1. Co2Nb3Ge4 (C2/m, #12): BEEF-vdW N(E) within ~0.2 eV of E_F 0.625 states/eV per atom, near-E_F spin polarization -8.34 %, highest spin magnetic moment among all atomic sites 0.454 μ_B
2. LiBa4Bi3O12 (Im-3m, #229): PBEsol+D3(BJ) calculated smallest direct gap 0.496 eV
3. Ba3Cu (Cmmm, #65): r2SCAN meta-GGA calculated E_g 0.0 eV
4. Co3GeTe2 (P63/mmc): r²SCAN+rVV10 calculated E_g 0.0 eV
5. Fe3Te4 (C2/m, #12): PET-OMat-S (machine-learned potential) (remark: not the ground state; without LO-TO splitting) highest phonon wavenumber at q = 0 (without LO–TO splitting) 250 cm-1
6. Cd8Cu (C2/m, #12): DFT (PBEsol) cell volume per atom 20 Å3/atom
7. KNaLiNiO2 (I-4m2, #119): PBEsol+SOC N(E) within ~0.2 eV of E_F 0.726 states/eV per atom, highest spin magnetic moment among all atomic sites 0.731 μ_B, maximum absolute m_orb over all atomic sites 0.205 μ_B
8. Sr2UNiO6 (Fm-3m): TASK (remark: doubtful) harmonic average of the effective mass of holes over crystal directions 2.479 mₑ